Calculations on 3-hexyne adsorbed on Cu$_2$O(100) with a bridging OH density of 5.6 nm⁻², as a model of the native oxide on Cu (1.43 nm² cell) with r2SCAN+rVV10 yield a shift in the slab cell's dipole moment caused by adsorption (positive end towards vacuum counted as positive) of 0.19 e Å, a ΔZPE for adsorption of 0.02 eV and an adsorption entropy from harmonic vibrational frequencies at 250 °C and 1 bar of -165 J/(mol K).